Simulation summary

| crystal | space group | system | theory | remark | result |
|---|---|---|---|---|---|
| IrPtSn4 | P4/mmm, no. 123 | Ni on the Ir site (Ni_{Ir}), 1 in 4 | HSE06 hybrid DFT | - | DOS within ~0.4 eV of EF 0.253 states/eV per atom |
| ordered CaZn2In0.5Ga1.5 | P-4m2, no. 115 | - | r2SCAN meta-GGA | - | DOS within ~0.4 eV of EF 0.315 states/eV per atom |
| CaMg5La2 | C2/m, no. 12 | - | DFT (PBEsol) | - | DOS within ~0.4 eV of EF 0.846 states/eV per atom |
| TiPt4Se8Te2 | P3m1, no. 156 | - | rVV10 | - | DOS within ~0.4 eV of EF 0.411 states/eV per atom; spin polarisation of the electronic states near the Fermi level 8.70 %; largest single-site spin moment (m_max) 0.172 Bohr magnetons |
| AuCu2SiS4 | I-42m | neutral Si vacancy, 32-atom cell | r2SCAN meta-GGA | doubtful: the average over energy may be far from the value at the Fermi level itself, and can even change the other way | DOS within ~0.4 eV of EF 0.592 states/eV per atom |
| ZrCuAl2 | P4/mmm, no. 123 | neutral Cu vacancy (V_{Cu}), 32-atom cell | DFT (PBEsol) | - | DOS within ~0.4 eV of EF 0.436 states/eV per atom |
| Ce2Ni5C3 | P4/mbm, no. 127 | - | DFT (PBEsol) | - | DOS within ~0.4 eV of EF 1.960 states/eV per atom; spin polarisation of the electronic states near the Fermi level 38.61 %; largest single-site spin moment (m_max) 0.430 Bohr magnetons |
| MgZr2Pd9 | P4/mmm, no. 123 | neutral Mg-on-Pd antisite defect (Mg_{Pd}) (site 2 of 4), 24-atom cell | HISS | - | DOS within ~0.4 eV of EF 0.149 states/eV per atom |